* Sc$_{6}$GaN$_{7}$ (scandium gallium nitride) (space group Immm), -0.5% isotropic strain within the (001) plane: PBEsol d$_{max}$ from Ga to its first coordination shell 2.222 Å, ε$_{⊥}$ (normal to the (001) plane) 0.247 %
* ZrTi3O8 (space group P2), at 10 GPa: MACE-MPA-0 (machine-learned potential) average volume per atom 10.5 Å³/atom
* cubic perovskite BaMoO$_{3}$, at a pressure of 20 GPa: WC theoretical energy band gap 0.00 eV
* MnCo2Ge (space group Fm-3m): PBE (remark: without LO-TO splitting) top zone-centre optical mode 264 cm-1
* δ-AuSn, uniaxially strained by +2% along [1$\bar{1}$00]: MS2 electronic DOS in a window of about ±0.2 eV centered on the Fermi energy 0.329 states/eV per atom, mean Fermi velocity ⟨v$_{F}$⟩ 11.26 10⁵ m/s
* Pb$_{2}$SbVO$_{6}$ (space group Amm2): PBEsol a-axis lattice constant 8.077 Å, unit-cell edge length b 5.623 Å, c-axis length 5.676 Å, calculated density 8.800 g cm⁻³, mean distance to the closest neighbouring atom 2.066 Å
* Cu2MnGaSe4 (space group I-4), -0.8% biaxial strain in the (001) plane: PBE electronic DOS in a window of about ±0.2 eV centered on the Fermi energy 0.338 states/eV per atom, spin polarisation in the vicinity of the Fermi level 99.44 %, largest single-site spin moment (m$_{max}$) 3.921 μB, E$_{strained}$ − E$_{unstrained}$ 0.512 meV atom⁻¹, average in-plane stress (σ$_{xx}$ + σ$_{yy}$)/2 (tensile > 0) -0.469 GPa
* Bi2InSbTe6, sheet, +1% biaxial strain in its plane: HSE03 theoretical smallest direct gap 1.131 eV
* FePTe$_{3}$, atomically thin sheet, uniaxial strain of +4% in the sheet plane, transverse to the shortest primitive vector, no Poisson relaxation: PBEsol (remark: doubtful: the gap is so narrow that the bands may be crossed or inverted) theoretical energy band gap 0.03 eV
* ordered Hf$_{0.75}$Zr$_{0.25}$S$_{2}$ (space group P$\bar{4}$m2): HSE06@PBE theoretical energy band gap 1.72 eV
* Ba$_{3}$TaTi$_{2}$O$_{9}$ (barium tantalum titanium oxide) (space group P4/mmm): PBE a-axis lattice constant 4.067 Å, c-axis length 12.30 Å, calculated density 6.798 g cm⁻³, mean distance to the closest neighbouring atom 2.172 Å, shortest Ba–neighbor distance in the first coordination shell 2.793 Å, d$_{max}$ from Ba to its first coordination shell 2.993 Å
* zinc-blende AgBr, +1.5% isotropic strain within the (001) plane: r²SCAN directionally averaged hole effective mass (harmonic mean) 0.678 m₀, E$_{strained}$ − E$_{unstrained}$ 0.262 meV atom⁻¹, average in-plane stress (σ$_{xx}$ + σ$_{yy}$)/2 (tensile > 0) 0.086 GPa [experiment: unstrained AgBr (Fm-3m): hole mass 1.1 m_e]